Calculated properties

DFT-r2SCAN predicts that Zn$_2$Pd$_8$Si (space group No. 71) has a Pd 4d partial density of states at the Fermi level per eV per Pd atom of 0.24, a Zn 3d partial density of states at the Fermi level per eV per Zn atom of 0.008 and a Si 3p partial density of states at the Fermi level per eV per Si atom of 0.37.
DFT-r2SCAN predicts that In$_6$Ba (space group No. 63) has a Ba 5d partial density of states at the Fermi level per eV per Ba atom of 0.28, an In 5s partial density of states at the Fermi level per eV per In atom of 0.040 and an In 5p partial density of states at the Fermi level per eV per In atom of 0.18.
DFT-r2SCAN predicts that AlAg$_5$ (space group No. 189) has an Ag 4d partial density of states at the Fermi level per eV per Ag atom of 0.039 and an Al 3p partial density of states at the Fermi level per eV per Al atom of 0.46.
DFT-r2SCAN gives D019 Ir$_3$W (space group No. 194) a W 5d partial density of states at the Fermi level per eV per W atom of 0.50 and an Ir 5d partial density of states at the Fermi level per eV per Ir atom of 0.45.
r2SCAN+rVV10 gives La4Bi2AsP (space group P2/m) a La 5d partial density of states at the Fermi level per eV per La atom of 0.083, a La 4f partial density of states at the Fermi level per eV per La atom of 0.019, a Bi 6s partial density of states at the Fermi level per eV per Bi atom of 0.00, a Bi 6p partial density of states at the Fermi level per eV per Bi atom of 0.10, an As 4s partial density of states at the Fermi level per eV per As atom of 0.00 and an As 4p partial density of states at the Fermi level per eV per As atom of 0.040.
DFT-r2SCAN gives AlPtTi (space group No. 194) a Ti 3d partial density of states at the Fermi level per eV per Ti atom of 0.66, a Pt 5d partial density of states at the Fermi level per eV per Pt atom of 0.16 and an Al 3p partial density of states at the Fermi level per eV per Al atom of 0.14.
DFT-r2SCAN predicts that GaZnMg (space group No. 187) has a Zn 3d partial density of states at the Fermi level per eV per Zn atom of 0.011, a Ga 4s partial density of states at the Fermi level per eV per Ga atom of 0.064 and a Ga 4p partial density of states at the Fermi level per eV per Ga atom of 0.39.
DFT-r2SCAN predicts that Al$_4$Co$_{25}$ (space group No. 217) has a Co 3d partial density of states at the Fermi level per eV per Co atom of 0.94 and an Al 3p partial density of states at the Fermi level per eV per Al atom of 0.31.
DFT-r2SCAN gives Ta$_3$HfC$_4$ (space group No. 221) a Hf 5d partial density of states at the Fermi level per eV per Hf atom of 0.24, a Ta 5d partial density of states at the Fermi level per eV per Ta atom of 0.43 and a C 2p partial density of states at the Fermi level per eV per C atom of 0.14.
DFT-r2SCAN gives In$_4$YCa$_3$ (space group No. 123) a Ca 3d partial density of states at the Fermi level per eV per Ca atom of 0.30, an Y 4d partial density of states at the Fermi level per eV per Y atom of 0.94, an In 5s partial density of states at the Fermi level per eV per In atom of 0.041 and an In 5p partial density of states at the Fermi level per eV per In atom of 0.39.
DFT-r2SCAN predicts that Ir$_2$V$_4$CN (space group No. 164) has a V 3d partial density of states at the Fermi level per eV per V atom of 0.72, an Ir 5d partial density of states at the Fermi level per eV per Ir atom of 0.52, a C 2p partial density of states at the Fermi level per eV per C atom of 0.041 and a N 2p partial density of states at the Fermi level per eV per N atom of 0.044.
DFT-r2SCAN gives YMg14Sn (space group Amm2) an Y 4d partial density of states at the Fermi level per eV per Y atom of 1.15, a Sn 5s partial density of states at the Fermi level per eV per Sn atom of 0.042 and a Sn 5p partial density of states at the Fermi level per eV per Sn atom of 0.33.